Calculated properties

With HSE06 hybrid DFT, we obtain for hexagonal TiWS2Te2 in #187 (remark: doubtful: it includes the strain energy of another functional's geometry) a ΔE_f of -0.70 eV/atom.

With GGA-PBEsol, we obtain for tetragonal KHBr2 in #140 (remark: without LO-TO splitting) a highest phonon wavenumber at q = 0 (without LO–TO splitting) of 1035 cm^-1.

With TM, we obtain for GeS2 in I-42d a ΔE_f of -0.43 eV/atom. When GeS2 (phase not stated) is measured, the formation enthalpy is -125.4 kJ/mol, or -0.4332 eV/atom (298 K).

With HSE06 hybrid DFT, we obtain for HgGa4As4Se in R3m a ΔE_f of -0.43 eV/atom.